Relaxed structures from a DFT study of a regular Si-N bond near the interface of Si3N4 on the polar faces of Al0.25Ga0.75N

They can include metastable forms and reference structures, such as a clean host or a free molecule. Learned potentials proposed many of the starting structures, and made any amorphous part.

A reaction's end (Al20Ga55H23N146Si50), relaxed in HSE06:
294
Lattice="11.4786 0 0 -0.4415 11.4701 0 -0.3003 -0.2072 23.7841" pbc="T T T"
H 7.309 10.304 0.019
N 10.201 1.203 0.471
N 0.043 6.634 0.528
N 9.178 4.41 0.674
N 6.995 1.98 0.799
N 3.835 2.715 0.829
N 0.755 3.525 0.832
N 6.095 5.025 0.766
N 10.567 9.684 0.828
N 4.308 11.074 0.766
N 8.311 7.373 0.92
N 5.257 8.041 0.935
N 2.124 8.903 0.855
N 1.639 0.418 0.956
N 3.105 5.805 0.975
N 7.477 10.42 1.006
Ga 8.746 2.499 1.241
Ga 10.146 7.859 1.332
Al 9.256 10.972 1.319
Ga 6.542 0.272 1.418
Ga 3.367 0.893 1.432
Al 0.408 1.681 1.353
Ga 5.69 3.19 1.397
Ga 10.955 4.874 1.39
Ga 7.839 5.574 1.441
Ga 1.789 7.052 1.379
Al 0.841 10.192 1.427
Ga 2.582 4.092 1.459
Al 4.772 6.267 1.465
Ga 3.906 9.328 1.497
Ga 6.997 8.632 1.553
N 9.231 10.938 3.235
N 0.36 1.758 3.27
N 8.795 2.516 3.25
N 10.967 4.848 3.304
N 10.106 7.842 3.293
N 0.863 10.078 3.333
N 6.53 0.204 3.367
N 3.497 0.955 3.38
N 5.664 3.321 3.355
N 2.577 4.053 3.405
N 7.829 5.547 3.365
N 4.831 6.327 3.381
N 1.735 7.113 3.373
N 3.901 9.321 3.423
N 6.955 8.614 3.459
Ga 1.69 0.449 3.915
Ga 10.101 1.243 3.94
Ga 7.001 2.012 3.924
Ga 9.206 4.287 3.948
Al 3.044 5.828 3.919
Ga 10.549 9.648 3.931
Ga 3.907 2.754 3.988
Ga 0.805 3.521 3.963
Al 6.093 5.054 3.976
Ga -0.031 6.607 3.992
Ga 8.335 7.341 3.979
Al 5.22 8.079 4.016
Al 2.142 8.855 3.998
Ga 7.457 10.436 3.971
Ga 4.348 11.143 4.034
N 3.001 5.842 5.847
N 1.696 0.461 5.889
N 10.099 1.227 5.892
N 6.99 1.957 5.898
N 3.897 2.749 5.929
N 0.776 3.544 5.918
N 9.255 4.299 5.898
N 6.11 5.041 5.86
N -0.03 6.558 5.941
N 8.338 7.359 5.915
N 5.195 8.128 5.894
N 2.166 8.851 5.899
N 10.537 9.65 5.882
N 7.425 10.455 5.922
N 4.371 11.129 5.984
Al 6.55 0.212 6.53
Ga 8.764 2.497 6.51
Ga 5.671 3.257 6.531
Ga 2.571 4.05 6.519
Al 10.985 4.8 6.522
Ga 7.876 5.556 6.497
Ga 4.776 6.318 6.513
Al 1.724 7.093 6.489
Ga 10.115 7.873 6.533
Ga 6.978 8.643 6.504
Al 3.897 9.364 6.522
Ga 0.834 10.146 6.546
Ga 9.213 10.916 6.542
Ga 3.455 0.963 6.562
Ga 0.387 1.737 6.555
N 6.538 0.215 8.434
N 10.992 4.788 8.417
N 7.829 5.551 8.432
N 1.727 7.094 8.379
N 6.947 8.625 8.447
N 3.924 9.328 8.412
N 3.424 0.999 8.523
N 0.418 1.699 8.525
N 8.759 2.5 8.452
N 5.633 3.282 8.489
N 2.612 4.006 8.48
N 4.828 6.313 8.473
N 10.107 7.909 8.474
N 0.847 10.19 8.518
N 9.213 10.913 8.493
Ga 9.2 4.308 9.027
Al 6.107 5.031 9.049
Ga -0.037 6.601 9.023
Ga 8.315 7.357 9.014
Al 5.224 8.088 9.026
Ga 10.089 1.234 9.106
Ga 6.982 1.997 9.089
Al 3.899 2.756 9.1
Ga 0.844 3.514 9.128
Ga 3.022 5.813 9.088
Ga 2.155 8.856 9.106
Ga 7.428 10.407 9.083
Ga 4.312 11.132 9.062
Al 1.718 0.452 9.164
Ga 10.561 9.692 9.188
N 9.195 4.311 10.95
N 6.127 4.998 10.942
N -0.019 6.64 10.947
N 8.342 7.379 10.922
N 5.21 8.083 10.914
N 10.068 1.294 11.049
N 3.902 2.764 11
N 2.964 5.84 11.034
N 7.43 10.409 11.046
N 4.265 11.045 11.002
N 1.687 0.45 11.087
N 7.038 1.979 11.06
N 0.819 3.495 11.124
N 2.177 8.805 11.074
N 10.557 9.753 11.207
Ga 10.967 4.863 11.523
Ga 6.465 0.166 11.59
Al 0.353 1.707 11.643
Al 8.786 2.577 11.574
Ga 5.669 3.227 11.626
Ga 7.86 5.617 11.578
Ga 4.782 6.269 11.554
Ga 10.096 7.898 11.599
Ga 6.982 8.593 11.561
Al 3.925 9.262 11.597
Ga 3.475 0.965 11.701
Al 1.667 7.07 11.672
Ga 2.603 4.056 11.778
Ga 9.13 11.026 11.751
Ga 0.941 10.116 11.862
H 0.237 1.506 13.221
H 3.711 1.121 13.284
N 6.095 0.024 13.422
N 8.941 2.944 13.38
N 10.794 5.197 13.45
N 6.973 8.273 13.447
N 8.074 5.765 13.492
N 5.007 6.101 13.452
N 1.385 7.156 13.544
N 9.983 7.811 13.491
N 4.051 8.686 13.55
N 5.569 3.138 13.73
N 2.946 4.279 13.656
N 9.018 0.005 13.805
N 1.569 9.833 13.81
H 6.539 3.393 13.944
H -0.021 4.533 13.874
Si 9.15 4.564 13.925
H 4.258 9.618 13.941
Si 8.388 7.407 14.002
Si 5.482 7.612 14.037
Si -0.222 6.839 14.11
Si 4.546 4.651 14.212
H 0.448 2.65 14.302
Si 2.376 8.347 14.309
H 9.316 10.983 14.357
Si 5.608 1.353 14.451
Si 6.954 11.195 14.486
Si 8.84 1.726 14.564
N 0.552 3.39 15.005
N 7.261 1.391 15.148
Si 2.171 3.907 15.121
Si 0.896 10.607 15.106
N 1.527 0.808 15.377
N 10.672 10.656 15.526
N 9.201 4.316 15.592
N 3.367 2.746 15.704
N 5.682 7.657 15.748
N 8.456 7.855 15.708
N 4.658 0.478 15.766
N 10.099 1.84 15.763
N 6.583 10.182 15.784
N 4.694 4.84 15.944
N -0.396 6.789 15.861
Si 10.614 3.46 16.021
N 2.802 8.05 16
Si -0.097 0.812 16.132
Si 3.023 1.186 16.141
H 9.037 5.106 16.2
N 1.938 5.256 16.25
Si 7.028 8.592 16.285
Si 9.797 7.583 16.743
Si 4.366 7.935 16.741
N 1.278 10.024 16.743
Si 4.529 3.35 16.838
Si 5.265 10.871 16.771
H 6.408 2.06 16.919
Si 0.481 5.753 16.999
Si 3.431 5.399 17.052
Si -0.372 10.202 17.145
Si 2.504 9.165 17.439
N 4.236 9.582 17.371
N 11.061 4.218 17.463
N 5.685 2.366 17.575
H 6.801 6.056 17.694
N 2.59 1.362 17.786
N 10.29 8.919 17.781
N -0.148 0.317 17.855
N 9.392 6.434 17.938
N 4.046 6.709 17.945
N 6.839 0.127 18.026
N 7.076 8.775 18
N 3.491 4.011 18.057
H 2.031 0.627 18.188
N 0.59 6.754 18.429
H 8.743 2.146 18.518
Si 7.923 5.997 18.646
Si 7.363 10.367 18.724
Si 2.669 2.737 18.794
Si 10.056 3.896 18.9
Si 5.902 1.288 19.003
N 9.647 2.214 18.974
N 8.35 4.434 19.195
Si 10.559 6.519 19.223
N 2.103 8.849 19.176
Si 10.362 0.69 19.271
N 8.971 10.68 19.348
Si 10.1 9.303 19.479
Si 6.496 8.131 19.562
Si 4.266 6.285 19.662
N 4.977 -0.053 19.803
N 1.292 3.036 19.819
Si 1.591 7.268 19.771
N 10.925 4.985 19.927
N 3.804 2.305 19.985
N 5.417 4.913 20.025
N 2.549 5.861 20.102
N 7.489 6.865 20.097
N 4.888 7.935 20.107
N 6.39 2.491 20.219
N 9.883 7.782 20.162
N 6.636 9.76 20.164
Si 7.102 4.058 20.291
N 2.134 0.325 20.353
N -0.031 9.894 20.427
Si 1.713 10.069 20.413
Si 1.119 4.664 20.458
Si 4.889 3.376 20.61
Si 4.783 9.753 20.64
Si 3.767 0.738 20.651
Si 1.126 1.606 20.901
H -0.389 10.705 20.945
N 10.987 0.939 20.994
Si 8.684 7.378 21.315
H 0.132 8.222 21.328
N 0.677 7.363 21.379
N 3.139 9.903 21.504
Si 7.258 10.095 21.763
N 8.374 0.279 22.018
N 7.352 4.314 22.03
N 0.773 4.834 22.176
N 9.54 6.032 22.209
N 8.193 8.745 22.173
N 5.528 10.154 22.246
H 7.57 0.826 22.341
N 4.066 0.944 22.329
N 4.509 3.65 22.268
H 3.388 7.529 22.331
Si 9.812 1.256 22.374
N 1.668 2.302 22.39
N 10.112 3.036 22.38
H 5.506 6.137 22.392
Si -0.173 6.242 22.484
Si 8.96 4.405 22.684
H 3.246 6.887 22.684
Si 5.774 4.746 22.794
Si 4.051 10.832 22.799
Si 3.422 2.416 22.891
Si 0.371 3.353 22.892
H 1.892 8.682 23.62
H 10.222 9.461 23.59
H 7.954 7.331 23.695
H 4.981 7.876 23.701

A reaction's end (Al20Ga55H23N146Si50), relaxed in HSE06:
294
Lattice="11.4786 0 0 -0.4415 11.4701 0 -0.3003 -0.2072 23.7841" pbc="T T T"
H 7.36 10.372 0.034
N 0.072 6.645 0.535
N 10.199 1.243 0.586
N 9.195 4.456 0.689
N 7.031 2.015 0.825
N 0.744 3.529 0.835
N 6.152 5.09 0.784
N 2.149 8.941 0.849
N 10.596 9.735 0.836
N 4.337 11.101 0.797
N 1.684 0.497 0.943
N 3.958 2.758 0.915
N 3.133 5.836 0.949
N 8.346 7.425 0.927
N 5.27 8.075 0.928
N 7.499 10.454 1.028
Ga 8.798 2.506 1.251
Ga 10.18 7.904 1.333
Ga 6.573 0.31 1.444
Al 0.384 1.709 1.43
Ga 2.602 4.116 1.417
Ga 10.972 4.908 1.415
Ga 1.819 7.08 1.369
Al 0.873 10.247 1.42
Al 9.272 11.023 1.354
Ga 3.425 0.94 1.464
Ga 5.789 3.257 1.466
Ga 7.886 5.63 1.471
Al 4.796 6.3 1.46
Ga 3.929 9.356 1.514
Ga 7.015 8.668 1.554
N 0.389 1.774 3.323
N 8.816 2.545 3.283
N 10.989 4.87 3.324
N 10.136 7.871 3.297
N 0.892 10.119 3.325
N 9.249 10.957 3.271
N 6.553 0.232 3.391
N 3.52 0.981 3.404
N 5.708 3.358 3.405
N 2.596 4.078 3.383
N 7.859 5.584 3.39
N 4.85 6.353 3.381
N 1.758 7.14 3.367
N 3.921 9.347 3.435
N 6.972 8.638 3.463
Al 3.063 5.85 3.915
Ga 10.576 9.676 3.94
Ga 1.72 0.474 3.954
Ga 10.114 1.266 3.966
Ga 7.034 2.036 3.957
Ga 3.931 2.791 3.989
Ga 0.834 3.55 3.977
Ga 9.226 4.31 3.97
Al 6.121 5.094 3.998
Ga -0.007 6.633 3.997
Ga 8.363 7.376 3.989
Al 5.239 8.101 4.023
Al 2.161 8.881 3.999
Ga 7.476 10.456 3.988
Ga 4.373 11.168 4.05
N 3.016 5.858 5.846
N 1.716 0.476 5.914
N 10.116 1.243 5.917
N 7.007 1.973 5.924
N 3.913 2.771 5.933
N 0.796 3.562 5.93
N 9.271 4.318 5.918
N 6.128 5.067 5.878
N -0.012 6.576 5.946
N 8.357 7.382 5.924
N 5.21 8.146 5.901
N 2.18 8.869 5.901
N 10.56 9.668 5.891
N 7.44 10.47 5.937
N 4.387 11.146 5.997
Al 6.565 0.227 6.545
Ga 8.78 2.515 6.527
Ga 5.686 3.277 6.538
Ga 2.589 4.069 6.529
Al 11.002 4.818 6.53
Ga 7.895 5.579 6.508
Ga 4.788 6.338 6.521
Al 1.74 7.108 6.492
Ga 10.134 7.891 6.541
Ga 6.993 8.659 6.514
Al 3.911 9.38 6.527
Ga 3.476 0.984 6.573
Ga 0.403 1.755 6.568
Ga 0.851 10.16 6.561
Ga 9.23 10.93 6.553
N 6.547 0.221 8.445
N 11.005 4.798 8.424
N 7.839 5.563 8.44
N 1.738 7.101 8.381
N 3.934 9.335 8.416
N 3.437 1.01 8.533
N 0.429 1.708 8.536
N 8.767 2.509 8.467
N 5.641 3.292 8.495
N 2.624 4.015 8.487
N 4.836 6.322 8.479
N 10.118 7.919 8.481
N 6.955 8.632 8.456
N 0.859 10.198 8.529
N 9.223 10.918 8.503
Ga 9.21 4.318 9.028
Ga -0.027 6.609 9.027
Ga 8.325 7.367 9.021
Al 5.232 8.094 9.033
Ga 10.099 1.24 9.111
Ga 6.987 2.004 9.094
Al 3.91 2.766 9.108
Ga 0.856 3.523 9.134
Al 6.116 5.039 9.052
Ga 3.032 5.821 9.093
Ga 2.167 8.861 9.109
Ga 7.436 10.413 9.089
Ga 4.32 11.138 9.069
Al 1.731 0.461 9.172
Ga 10.571 9.699 9.197
N 9.198 4.312 10.948
N 6.132 4.997 10.944
N -0.017 6.639 10.949
N 8.345 7.381 10.928
N 5.213 8.08 10.919
N 3.908 2.765 11.007
N 2.967 5.838 11.039
N 7.43 10.406 11.049
N 4.265 11.042 11.007
N 1.695 0.452 11.095
N 10.071 1.292 11.053
N 7.035 1.974 11.062
N 0.824 3.495 11.129
N 2.182 8.799 11.071
N 10.562 9.754 11.214
Ga 10.969 4.861 11.52
Ga 6.465 0.161 11.596
Al 0.356 1.706 11.643
Al 8.783 2.576 11.56
Ga 5.673 3.227 11.634
Ga 7.864 5.617 11.576
Ga 4.786 6.263 11.558
Ga 10.099 7.899 11.604
Ga 6.982 8.592 11.566
Al 3.927 9.258 11.603
Ga 3.484 0.966 11.706
Al 1.669 7.067 11.67
Ga 2.607 4.055 11.783
Ga 9.129 11.023 11.753
Ga 0.951 10.112 11.857
H 0.231 1.501 13.22
H 3.738 1.13 13.292
N 6.076 -0.003 13.425
N 8.906 2.939 13.363
N 10.784 5.182 13.444
N 8.067 5.756 13.491
N 5.008 6.079 13.454
N 1.38 7.139 13.54
N 9.978 7.798 13.494
N 6.964 8.262 13.451
N 4.052 8.66 13.549
N 5.565 3.125 13.738
N 2.951 4.263 13.659
N 8.992 -0.015 13.789
N 1.609 9.816 13.786
H -0.028 4.519 13.866
Si 9.137 4.549 13.918
H 4.255 9.592 13.943
H 6.536 3.37 13.958
Si 8.38 7.395 14.001
Si 5.475 7.591 14.036
Si -0.227 6.82 14.101
Si 4.546 4.635 14.223
H 0.456 2.646 14.269
Si 2.381 8.32 14.305
H 9.302 10.968 14.33
Si 5.583 1.332 14.446
Si 8.812 1.709 14.532
Si 6.935 11.171 14.491
N 0.556 3.374 14.986
N 7.244 1.37 15.145
Si 2.171 3.892 15.12
Si 0.928 10.586 15.073
N 1.54 0.788 15.35
N 10.692 10.615 15.426
N 9.193 4.289 15.585
N 10.103 1.819 15.68
N 3.355 2.731 15.716
N 5.654 7.631 15.746
N 8.435 7.831 15.708
N 4.635 0.459 15.768
N -0.399 6.761 15.847
N 6.563 10.159 15.793
Si -0.105 0.778 16.026
Si 10.615 3.432 15.991
N 4.684 4.822 15.961
N 2.785 8.025 16.001
Si 3.009 1.173 16.155
H 9.043 5.083 16.192
N 1.938 5.24 16.242
Si 6.998 8.559 16.285
Si 9.791 7.552 16.718
Si 4.346 7.914 16.748
N 1.271 10.012 16.724
Si 5.228 10.851 16.771
H 6.367 2.027 16.932
Si 4.509 3.334 16.853
Si 0.482 5.73 16.986
Si 3.416 5.38 17.066
Si -0.395 10.174 17.062
N 11.067 4.197 17.432
Si 2.478 9.142 17.442
N 4.204 9.562 17.377
N 5.655 2.347 17.591
N -0.201 0.294 17.729
H 6.791 6.056 17.676
N 10.299 8.887 17.726
N 2.567 1.346 17.811
N 9.392 6.41 17.918
N 6.768 0.099 18.03
N 4.016 6.695 17.962
N 6.993 8.721 17.998
N 3.46 3.988 18.073
H 1.992 0.608 18.184
H 8.625 2.243 18.161
N 0.593 6.715 18.428
Si 7.91 6.012 18.629
N 9.499 2.215 18.673
Si 7.281 10.315 18.691
Si 2.685 2.705 18.845
Si 10.003 3.877 18.821
Si 10.169 0.675 19.002
Si 5.869 1.279 19.031
N 8.34 4.455 19.176
Si 10.556 6.472 19.208
N 2.083 8.824 19.191
N 8.898 10.615 19.188
Si 10.076 9.276 19.414
Si 6.457 8.106 19.585
Si 4.25 6.263 19.681
Si 1.586 7.23 19.779
N 4.938 -0.05 19.855
N 1.333 2.975 19.94
N 10.911 4.916 19.895
N 3.844 2.298 20.017
N 5.416 4.916 20.003
N 2.535 5.82 20.139
N 7.491 6.866 20.09
N 9.896 7.755 20.129
N 4.857 7.913 20.147
N 6.429 2.498 20.213
N 6.607 9.743 20.172
Si 7.117 4.076 20.282
N 2.084 0.317 20.407
N -0.07 9.882 20.387
Si 1.684 10.048 20.427
Si 1.09 4.613 20.487
N 10.749 0.936 20.601
Si 4.944 3.376 20.616
Si 3.723 0.744 20.714
Si 4.768 9.753 20.671
Si 0.869 1.48 20.753
H -0.466 10.716 20.824
Si 8.702 7.368 21.3
H 0.096 8.137 21.337
N 0.686 7.307 21.391
N 3.122 9.917 21.539
Si 7.281 10.087 21.762
N 7.362 4.422 22.003
N 8.481 0.215 22.073
N 0.724 4.705 22.195
N 9.566 6.043 22.211
N 8.204 8.725 22.156
Si 9.963 1.257 22.254
N 9.93 3.062 22.346
N 4.747 3.666 22.294
N 5.539 10.155 22.267
N 4.055 0.954 22.387
H 5.489 6.225 22.418
H 7.741 0.76 22.527
N 0.532 1.659 22.47
H 2.412 2.902 22.485
Si -0.156 6.19 22.507
Si 8.92 4.447 22.691
Si 5.859 4.848 22.809
Si 4.072 10.838 22.832
Si 0.103 3.282 22.919
Si 3.727 2.512 22.987
H 1.096 1.096 23.153
H 1.929 8.724 23.614
H 10.228 9.514 23.599
H 7.989 7.379 23.7
H 4.999 7.923 23.694

A reaction's end (Al20Ga55H23N146Si50), relaxed in r2SCAN:
294
Lattice="11.4786 0 0 -0.4415 11.4701 0 -0.3003 -0.2072 23.7841" pbc="T T T"
H 7.238 10.414 0.029
N 10.201 1.218 0.475
N 0.055 6.643 0.532
N 9.183 4.442 0.682
N 7.016 2.033 0.797
N 3.856 2.737 0.847
N 0.742 3.529 0.833
N 6.101 5.061 0.773
N 10.568 9.724 0.822
N 1.661 0.488 0.895
N 3.105 5.839 0.943
N 8.319 7.412 0.918
N 5.258 8.068 0.94
N 2.074 8.924 0.94
N 4.395 11.188 0.917
N 7.469 10.465 1.011
Ga 8.758 2.538 1.253
Ga 10.157 7.89 1.325
Al 9.242 10.994 1.316
Al 0.386 1.704 1.397
Ga 5.724 3.233 1.432
Ga 2.59 4.125 1.435
Ga 10.956 4.906 1.404
Ga 7.847 5.616 1.446
Ga 1.789 7.07 1.407
Al 0.833 10.249 1.431
Ga 6.565 0.343 1.482
Ga 3.407 0.917 1.488
Al 4.769 6.304 1.457
Ga 6.994 8.673 1.546
Ga 3.909 9.392 1.483
N 9.235 10.963 3.236
N 0.364 1.774 3.289
N 8.805 2.544 3.264
N 10.974 4.87 3.312
N 10.117 7.871 3.288
N 0.864 10.133 3.334
N 6.556 0.247 3.425
N 3.486 0.986 3.421
N 5.672 3.349 3.378
N 2.582 4.079 3.39
N 7.835 5.576 3.369
N 4.829 6.351 3.379
N 1.74 7.132 3.394
N 3.903 9.347 3.437
N 6.958 8.643 3.457
Al 3.049 5.85 3.932
Ga 10.554 9.678 3.935
Ga 1.691 0.478 3.968
Ga 10.098 1.263 3.957
Ga 7.014 2.047 3.963
Ga 3.908 2.786 4.002
Ga 0.815 3.546 3.97
Ga 9.211 4.315 3.957
Al 6.096 5.088 3.983
Ga -0.028 6.634 4
Ga 8.342 7.373 3.976
Al 5.22 8.107 4.013
Al 2.146 8.889 3.994
Ga 7.467 10.458 3.988
Ga 4.358 11.165 4.04
N 1.697 0.481 5.921
N 10.103 1.245 5.905
N 6.996 1.984 5.925
N 3.901 2.773 5.94
N 0.781 3.562 5.922
N 9.26 4.319 5.905
N 6.114 5.064 5.865
N 3.004 5.858 5.854
N -0.028 6.575 5.947
N 8.344 7.378 5.912
N 5.198 8.147 5.896
N 2.165 8.873 5.9
N 10.542 9.67 5.885
N 7.432 10.471 5.937
N 4.375 11.15 5.995
Al 6.554 0.231 6.538
Ga 8.77 2.519 6.525
Ga 5.675 3.282 6.545
Ga 2.574 4.069 6.534
Al 10.989 4.819 6.527
Ga 7.881 5.577 6.501
Ga 4.78 6.339 6.52
Al 1.726 7.113 6.491
Ga 10.118 7.891 6.536
Ga 6.982 8.658 6.508
Al 3.898 9.383 6.522
Ga 3.464 0.984 6.574
Ga 0.387 1.759 6.573
Ga 0.836 10.159 6.561
Ga 9.218 10.931 6.553
N 6.541 0.225 8.44
N 10.996 4.799 8.42
N 7.831 5.563 8.434
N 1.73 7.105 8.38
N 3.926 9.338 8.412
N 3.427 1.013 8.534
N 0.421 1.711 8.538
N 8.763 2.511 8.463
N 5.633 3.295 8.499
N 2.613 4.015 8.49
N 4.83 6.324 8.477
N 10.11 7.921 8.475
N 6.949 8.633 8.45
N 0.85 10.201 8.53
N 9.218 10.923 8.501
Ga 9.203 4.321 9.031
Ga -0.035 6.611 9.025
Ga 8.319 7.369 9.016
Al 5.224 8.098 9.029
Ga 10.091 1.243 9.117
Ga 6.983 2.006 9.095
Al 3.902 2.767 9.111
Ga 0.845 3.526 9.14
Al 6.11 5.042 9.052
Ga 3.024 5.823 9.091
Ga 2.159 8.865 9.111
Ga 7.431 10.415 9.085
Ga 4.312 11.142 9.065
Al 1.723 0.463 9.175
Ga 10.563 9.701 9.196
N 6.13 5.003 10.942
N -0.018 6.642 10.945
N 8.345 7.382 10.922
N 5.21 8.086 10.913
N 3.904 2.768 11.008
N 9.194 4.312 10.95
N 2.964 5.841 11.037
N 7.432 10.41 11.043
N 4.261 11.05 11.003
N 1.692 0.459 11.1
N 10.07 1.294 11.057
N 7.038 1.98 11.064
N 0.818 3.496 11.135
N 2.181 8.805 11.074
N 10.56 9.756 11.211
Ga 10.966 4.866 11.523
Ga 6.465 0.165 11.584
Al 8.785 2.577 11.573
Ga 5.672 3.232 11.635
Ga 7.861 5.62 11.577
Ga 4.782 6.27 11.554
Ga 10.1 7.901 11.6
Ga 6.982 8.595 11.559
Al 3.929 9.268 11.604
Ga 3.482 0.971 11.711
Al 0.352 1.707 11.657
Al 1.668 7.07 11.667
Ga 2.602 4.059 11.787
Ga 9.129 11.024 11.759
Ga 0.947 10.117 11.861
H 0.223 1.504 13.232
H 3.753 1.13 13.294
N 6.082 -0.015 13.41
N 8.934 2.934 13.378
N 10.788 5.187 13.446
N 6.972 8.267 13.441
N 8.069 5.758 13.489
N 4.997 6.095 13.45
N 1.387 7.143 13.536
N 9.989 7.805 13.49
N 4.056 8.682 13.545
N 5.57 3.134 13.723
N 2.943 4.265 13.661
N 9.011 -0.018 13.791
N 1.579 9.828 13.792
H 6.541 3.381 13.948
H -0.022 4.521 13.865
Si 9.14 4.553 13.927
H 4.261 9.615 13.944
Si 8.389 7.401 13.994
Si 5.482 7.603 14.035
Si -0.218 6.824 14.105
Si 4.546 4.644 14.214
H 0.432 2.643 14.284
Si 2.381 8.333 14.295
H 9.314 10.961 14.345
Si 5.583 1.322 14.43
Si 6.945 11.165 14.473
Si 8.823 1.705 14.551
N 0.541 3.375 14.999
N 7.245 1.367 15.127
Si 2.167 3.874 15.122
Si 0.889 10.605 15.076
N 1.519 0.804 15.367
N 10.661 10.642 15.494
N 9.188 4.304 15.594
N 3.373 2.719 15.702
N 5.68 7.625 15.745
N 8.455 7.833 15.698
N 4.649 0.444 15.763
N 10.078 1.818 15.754
N 6.573 10.148 15.766
N 4.7 4.816 15.948
N -0.39 6.755 15.854
Si 10.599 3.436 16.016
N 2.801 8.018 15.979
Si -0.111 0.796 16.115
Si 3.018 1.163 16.141
H 9.03 5.096 16.203
N 1.944 5.211 16.265
Si 7.025 8.562 16.279
Si 9.797 7.552 16.724
Si 4.363 7.894 16.74
N 1.271 10.011 16.702
Si 4.549 3.318 16.833
Si 5.26 10.841 16.765
H 6.441 2.049 16.877
Si 0.482 5.709 16.995
Si 3.437 5.348 17.071
Si -0.38 10.176 17.111
Si 2.487 9.13 17.385
N 4.229 9.549 17.368
N 11.051 4.174 17.464
N 5.736 2.362 17.552
H 6.785 6.025 17.682
N -0.167 0.29 17.833
N 2.605 1.338 17.791
N 10.292 8.888 17.752
N 9.379 6.409 17.918
N 4.038 6.671 17.944
N 6.884 0.103 17.986
N 7.071 8.733 17.991
N 3.516 3.953 18.075
H 2.06 0.593 18.194
H 8.755 2.112 18.388
N 0.572 6.684 18.429
Si 7.91 5.979 18.629
Si 7.364 10.327 18.702
Si 2.709 2.682 18.844
N 9.604 2.174 18.947
Si 10.03 3.858 18.897
Si 5.981 1.284 18.978
N 2.023 8.794 19.069
Si 10.319 0.65 19.236
N 8.338 4.42 19.185
Si 10.538 6.47 19.21
N 8.961 10.633 19.325
Si 10.084 9.26 19.447
Si 6.479 8.095 19.563
Si 4.264 6.267 19.671
Si 1.581 7.24 19.746
N 5.053 0.022 19.763
N 1.291 3.022 19.845
N 10.898 4.941 19.935
N 5.399 4.881 20.032
N 3.75 2.248 20.109
N 2.542 5.837 20.106
N 7.489 6.838 20.092
N 9.887 7.743 20.146
N 4.878 7.9 20.105
N 6.639 9.732 20.147
N 6.413 2.488 20.206
Si 1.672 10.069 20.247
N 2.062 0.331 20.265
Si 7.089 4.068 20.287
Si 1.108 4.649 20.448
N -0.054 9.862 20.376
Si 4.895 3.317 20.599
Si 4.804 9.812 20.57
Si 3.738 0.563 20.686
Si 1.054 1.571 20.814
H -0.41 10.653 20.921
N 10.926 0.922 20.966
N 3.146 10.075 21.148
Si 8.689 7.361 21.309
H 0.161 8.21 21.35
N 0.706 7.348 21.392
Si 7.223 10.063 21.768
N 8.338 0.261 22.018
N 7.346 4.344 22.031
N 0.781 4.786 22.176
N 9.559 6.028 22.212
N 8.197 8.73 22.163
N 5.508 10.141 22.219
H 7.526 0.802 22.341
N 4.587 3.59 22.285
N 3.976 0.797 22.399
Si 9.762 1.245 22.358
N 1.548 2.143 22.438
N 10.062 3.033 22.372
H 5.426 6.131 22.384
Si -0.147 6.231 22.495
Si 8.944 4.425 22.689
Si 5.783 4.763 22.803
Si 3.612 2.345 22.931
Si 0.28 3.349 22.902
Si 3.997 10.637 22.922
H 1.454 1.316 23.097
H 3.392 9.311 23.23
H 10.223 9.495 23.581
H 7.957 7.376 23.691
H 4.968 7.932 23.704
H 1.852 8.698 23.706
